CaLaMgTaO₆ [Pc] by r2SCAN → frequency of the most intense Raman mode 777 cm^-1, area percentage of the strongest Raman peak 19, Raman scattering efficiency S of the strongest mode 93 ×10⁻⁹ per cm per sr, total Raman scattering efficiency S 480 ×10⁻⁹ per cm per sr, Tr(ε∞)/3 4.16
stibioclaudetite (SbAsO₃) by r2SCAN+rVV10 and r2SCAN → frequency of the most intense Raman mode 416 cm^-1, area percentage of the strongest Raman peak 44, Raman scattering efficiency S of the strongest mode 890 ×10⁻⁹ per cm per sr, total Raman scattering efficiency S 2000 ×10⁻⁹ per cm per sr, Tr(ε∞)/3 4.30
BiIn₃S₄ [Cc] by r2SCAN+rVV10 and r2SCAN → frequency of the most intense Raman mode 143 cm^-1, area percentage of the strongest Raman peak 12, Raman scattering efficiency S of the strongest mode 6400 ×10⁻⁹ per cm per sr, total Raman scattering efficiency S 54000 ×10⁻⁹ per cm per sr, Tr(ε∞)/3 9.55
AgZnAsO₄ [I4̄] by r2SCAN → frequency of the most intense Raman mode 831 cm^-1, area percentage of the strongest Raman peak 49, Raman scattering efficiency S of the strongest mode 420 ×10⁻⁹ per cm per sr, total Raman scattering efficiency S 850 ×10⁻⁹ per cm per sr, Tr(ε∞)/3 3.45
ZnGa₂SeS₃ [P1] by r2SCAN → frequency of the most intense Raman mode 215 cm^-1, area percentage of the strongest Raman peak 29, Raman scattering efficiency S of the strongest mode 670 ×10⁻⁹ per cm per sr, total Raman scattering efficiency S 2300 ×10⁻⁹ per cm per sr, Tr(ε∞)/3 5.80
AlB2-type BaGa₂ [P6/mmm] by r2SCAN → frequency of the most intense Raman mode 191 cm^-1
RbBaTaS₄ [Pnma] by r2SCAN+rVV10 and r2SCAN → frequency of the most intense Raman mode 469 cm^-1, area percentage of the strongest Raman peak 33, Raman scattering efficiency S of the strongest mode 760 ×10⁻⁹ per cm per sr, total Raman scattering efficiency S 2300 ×10⁻⁹ per cm per sr, Tr(ε∞)/3 4.40
Ag₂CdSiSeS₃ [Cm] by r2SCAN → frequency of the most intense Raman mode 337 cm^-1, area percentage of the strongest Raman peak 20, Raman scattering efficiency S of the strongest mode 750 ×10⁻⁹ per cm per sr, total Raman scattering efficiency S 3700 ×10⁻⁹ per cm per sr, Tr(ε∞)/3 6.16
K₂Li₁₄Zr₃O₁₄ [Immm] by r2SCAN → frequency of the most intense Raman mode 123 cm^-1, area percentage of the strongest Raman peak 9, Raman scattering efficiency S of the strongest mode 13 ×10⁻⁹ per cm per sr, total Raman scattering efficiency S 140 ×10⁻⁹ per cm per sr, Tr(ε∞)/3 3.12
YSc₂N₃ [P3̄m1] by r2SCAN → frequency of the most intense Raman mode 389 cm^-1, area percentage of the strongest Raman peak 54, Raman scattering efficiency S of the strongest mode 1300 ×10⁻⁹ per cm per sr, total Raman scattering efficiency S 2400 ×10⁻⁹ per cm per sr, Tr(ε∞)/3 10.20
SrBi₂O₄ [I4₁] by r2SCAN → frequency of the most intense Raman mode 503 cm^-1, area percentage of the strongest Raman peak 28, Raman scattering efficiency S of the strongest mode 690 ×10⁻⁹ per cm per sr, total Raman scattering efficiency S 2500 ×10⁻⁹ per cm per sr, Tr(ε∞)/3 4.56
ZnGaAsS [R3m] by r2SCAN → frequency of the most intense Raman mode 202 cm^-1, area percentage of the strongest Raman peak 33, Raman scattering efficiency S of the strongest mode 530 ×10⁻⁹ per cm per sr, total Raman scattering efficiency S 1600 ×10⁻⁹ per cm per sr, Tr(ε∞)/3 7.95
ScInSe₃ [Cmc2₁] by r2SCAN+rVV10 and r2SCAN → frequency of the most intense Raman mode 109 cm^-1, area percentage of the strongest Raman peak 24, Raman scattering efficiency S of the strongest mode 3600 ×10⁻⁹ per cm per sr, total Raman scattering efficiency S 15000 ×10⁻⁹ per cm per sr, Tr(ε∞)/3 8.12
SrS₂O₆ [R3] by r2SCAN+rVV10 and r2SCAN → frequency of the most intense Raman mode 314 cm^-1, area percentage of the strongest Raman peak 35, Raman scattering efficiency S of the strongest mode 90 ×10⁻⁹ per cm per sr, total Raman scattering efficiency S 250 ×10⁻⁹ per cm per sr, Tr(ε∞)/3 2.17
xenotime YPO₄ by r2SCAN → frequency of the most intense Raman mode 994 cm^-1, area percentage of the strongest Raman peak 27, Raman scattering efficiency S of the strongest mode 50 ×10⁻⁹ per cm per sr, total Raman scattering efficiency S 190 ×10⁻⁹ per cm per sr, Tr(ε∞)/3 3.12
Zn₃(BO₃)(PO₄) [Cm] by r2SCAN → frequency of the most intense Raman mode 986 cm^-1, area percentage of the strongest Raman peak 10, Raman scattering efficiency S of the strongest mode 14 ×10⁻⁹ per cm per sr, total Raman scattering efficiency S 130 ×10⁻⁹ per cm per sr, Tr(ε∞)/3 3.08
HfZrRh₂Sb₂ [R3m] by r2SCAN → frequency of the most intense Raman mode 207 cm^-1, area percentage of the strongest Raman peak 35, Raman scattering efficiency S of the strongest mode 2200 ×10⁻⁹ per cm per sr, total Raman scattering efficiency S 6300 ×10⁻⁹ per cm per sr, Tr(ε∞)/3 14.84
Zn₃BeTe₄ [I4̄2m] by r2SCAN+rVV10 and r2SCAN → frequency of the most intense Raman mode 89 cm^-1, area percentage of the strongest Raman peak 22, Raman scattering efficiency S of the strongest mode 310 ×10⁻⁹ per cm per sr, total Raman scattering efficiency S 1400 ×10⁻⁹ per cm per sr, Tr(ε∞)/3 7.60
AlH2P3O10·2H2O [P2/c] by r2SCAN+rVV10 and r2SCAN → frequency of the most intense Raman mode 2299 cm^-1, area percentage of the strongest Raman peak 15, Raman scattering efficiency S of the strongest mode 38 ×10⁻⁹ per cm per sr, total Raman scattering efficiency S 250 ×10⁻⁹ per cm per sr, Tr(ε∞)/3 2.36
Cu₃NbTe₂Se₂ [Cmm2] by r2SCAN+rVV10 and r2SCAN → frequency of the most intense Raman mode 207 cm^-1, area percentage of the strongest Raman peak 54, Raman scattering efficiency S of the strongest mode 7400 ×10⁻⁹ per cm per sr, total Raman scattering efficiency S 14000 ×10⁻⁹ per cm per sr, Tr(ε∞)/3 8.32
Bi₂(SeO₃)₂(SeO₄) [C2/c] by r2SCAN → frequency of the most intense Raman mode 851 cm^-1, area percentage of the strongest Raman peak 11, Raman scattering efficiency S of the strongest mode 190 ×10⁻⁹ per cm per sr, total Raman scattering efficiency S 1700 ×10⁻⁹ per cm per sr, Tr(ε∞)/3 4.02
4H-CdBr₂ by r2SCAN+rVV10 and r2SCAN → frequency of the most intense Raman mode 149 cm^-1, area percentage of the strongest Raman peak 76, Raman scattering efficiency S of the strongest mode 590 ×10⁻⁹ per cm per sr, total Raman scattering efficiency S 770 ×10⁻⁹ per cm per sr, Tr(ε∞)/3 3.85
ZrSnSe4 [Imm2] by r2SCAN+rVV10 and r2SCAN → frequency of the most intense Raman mode 292 cm^-1, area percentage of the strongest Raman peak 39, Raman scattering efficiency S of the strongest mode 22000 ×10⁻⁹ per cm per sr, total Raman scattering efficiency S 58000 ×10⁻⁹ per cm per sr, Tr(ε∞)/3 9.74
Ta₄Ir₅Sb₅ [I4̄] by r2SCAN → frequency of the most intense Raman mode 114 cm^-1, area percentage of the strongest Raman peak 16, Raman scattering efficiency S of the strongest mode 1100 ×10⁻⁹ per cm per sr, total Raman scattering efficiency S 6800 ×10⁻⁹ per cm per sr, Tr(ε∞)/3 16.08
AgMg2GaSe4 [I-42m] by r2SCAN+rVV10 and r2SCAN → frequency of the most intense Raman mode 199 cm^-1, area percentage of the strongest Raman peak 32, Raman scattering efficiency S of the strongest mode 630 ×10⁻⁹ per cm per sr, total Raman scattering efficiency S 2000 ×10⁻⁹ per cm per sr, Tr(ε∞)/3 5.54
CaCu₂O₂ [I4₁/amd] by r2SCAN → frequency of the most intense Raman mode 565 cm^-1, area percentage of the strongest Raman peak 66, Raman scattering efficiency S of the strongest mode 150 ×10⁻⁹ per cm per sr, total Raman scattering efficiency S 230 ×10⁻⁹ per cm per sr, Tr(ε∞)/3 6.05
KAs4O6Cl [P6/mmm] by r2SCAN+rVV10 and r2SCAN → frequency of the most intense Raman mode 692 cm^-1, area percentage of the strongest Raman peak 63, Raman scattering efficiency S of the strongest mode 370 ×10⁻⁹ per cm per sr, total Raman scattering efficiency S 590 ×10⁻⁹ per cm per sr, Tr(ε∞)/3 3.53
BaSi₆ON₈ [Imm2] by r2SCAN → frequency of the most intense Raman mode 192 cm^-1, area percentage of the strongest Raman peak 18, Raman scattering efficiency S of the strongest mode 21 ×10⁻⁹ per cm per sr, total Raman scattering efficiency S 110 ×10⁻⁹ per cm per sr, Tr(ε∞)/3 3.97
(H3O)Al(H5O2)F5·2H2O [Pc] by r2SCAN+rVV10 and r2SCAN → frequency of the most intense Raman mode 3377 cm^-1, area percentage of the strongest Raman peak 11, Raman scattering efficiency S of the strongest mode 13 ×10⁻⁹ per cm per sr, total Raman scattering efficiency S 130 ×10⁻⁹ per cm per sr, Tr(ε∞)/3 2.02
FeGa₃ [P4₂/mnm] by r2SCAN → frequency of the most intense Raman mode 189 cm^-1, area percentage of the strongest Raman peak 41, Raman scattering efficiency S of the strongest mode 40000 ×10⁻⁹ per cm per sr, total Raman scattering efficiency S 96000 ×10⁻⁹ per cm per sr, Tr(ε∞)/3 22.20
GaVO₄ [Pnc2] by r2SCAN → frequency of the most intense Raman mode 767 cm^-1, area percentage of the strongest Raman peak 25, Raman scattering efficiency S of the strongest mode 1200 ×10⁻⁹ per cm per sr, total Raman scattering efficiency S 4900 ×10⁻⁹ per cm per sr, Tr(ε∞)/3 6.23
ZnTiO₃ [Cmc2₁] by r2SCAN → frequency of the most intense Raman mode 276 cm^-1, area percentage of the strongest Raman peak 19, Raman scattering efficiency S of the strongest mode 700 ×10⁻⁹ per cm per sr, total Raman scattering efficiency S 3600 ×10⁻⁹ per cm per sr, Tr(ε∞)/3 5.49